Calculated properties

Q: What does PET-OMAD-S (machine-learned potential) give for ZrTiGe<sub>2</sub>Si<sub>2</sub> [C2/m]?
A: The volume is 16 Å³ per atom.

Q: What does DFT-HSE06 give for Cd<sub>4</sub>Pb<sub>2</sub>Se<sub>5</sub>Te [P3m1] (at a pressure of 0.5 GPa)?
A: The volume is 33 Å³ per atom.

Task: estimate the rMS-RPBEl result for W<sub>2</sub>Rh<sub>2</sub>CuAl<sub>3</sub> [P4mm].
Answer: volume 14 Å³ per atom

Q: What does PET-OMat-S (machine-learned potential) give for MnPd<sub>2</sub>Pb [Fm-3m]?
A: The volume is 18 Å³ per atom.

Task: estimate the DFT (LDA) result for Li<sub>2</sub>MgHgN<sub>2</sub> [R3m].
Answer: volume 11 Å³ per atom

Task: estimate the rMS-RPBEl result for NbRuAl [P-6m2].
Answer: volume 16 Å³ per atom

Task: estimate the BLYP result for MgZrRu<sub>4</sub> [F-43m].
Answer: volume 17 Å³ per atom

Q: What does EAM (force field) give for Al3CuNi2 [Imma]?
A: The volume is 16 Å³ per atom.

Task: estimate the DFT-PBEsol result for Mn<sub>2</sub>FeGa [F-43m] (-1% (001) biaxial strain) (remark: doubtful).
Answer: volume 11 Å³ per atom

Q: What does optB88-vdW give for AgAuTe<sub>2</sub> [P3m1]?
A: The volume is 32 Å³ per atom.

Task: estimate the r2SCAN+SOC result for Rb2SCl6 [Fm-3m].
Answer: volume 27 Å³ per atom

Q: What does DFT-r2SCAN give for TaNb<sub>3</sub>AsBi<sub>3</sub> [Pmm2] (-1.2% uniaxial deformation along [010])?
A: The volume is 22 Å³ per atom.

Task: estimate the HISS result for La2FeAlO6 [I4/m] (remark: not the ground state).
Answer: volume 11 Å³ per atom

Q: What does DFT (LDA) give for CsScTe<sub>2</sub> [C2/c]?
A: The volume is 41 Å³ per atom.

Task: estimate the PET-MAD-S 1.6 (machine-learned potential) result for ScMgPd6 [P4/mmm].
Answer: volume 15 Å³ per atom

Q: What does DFT-HSE06 give for YRh<sub>3</sub>B<sub>2</sub> [P6/mmm]?
A: The volume is 13 Å³ per atom.